Crystal; Symmetry; System; Method; Result
monoclinic ScAl7N8; Cm, monoclinic; Ag_Al, ordered compound, not a random alloy, Wyckoff site 2a, 4 × N at d_avg = 1.91 Å; r2SCAN; "Ag–N nearest-neighbour bond length for charge -2 2.25 angstrom; displacement of Ag from the lattice site in charge state -2 0.16 angstrom"
orthorhombic Ta3N5; Cmcm, orthorhombic; Ag_Ta, 8f Wyckoff site, 6 N neighbours, mean distance 2.09 Å; r2SCAN; "Ag–N nearest-neighbour bond length for charge -4 2.02 angstrom; displacement of Ag from the lattice site in charge state -4 0.82 angstrom"